Calculated properties

Calculations on one impact of a neutral 50 eV Ar atom on Mo(110) surface with θ_O = 0.5 ML in threefold hollow sites and (2×1) order (incident at 75° from the normal, on a line that passes 1.74 Å from O 1.1 Å above the top and 1.92 Å from O 1.1 Å above the top, slab at 0 K, depths below the host's highest atom, negative above it) with r2SCAN molecular dynamics (remark: one trajectory, not a mean) yield a projectile's kinetic energy 26 fs into the simulation of 49.87 eV, a projectile's kinetic energy 30.2 fs into the simulation of 49.80 eV, a projectile's kinetic energy 55.9 fs into the simulation of 46.62 eV, a projectile's kinetic energy 75.1 fs into the simulation of 38.71 eV, a projectile's kinetic energy 97 fs into the simulation of 38.73 eV and a projectile's kinetic energy 125.5 fs into the simulation of 38.75 eV.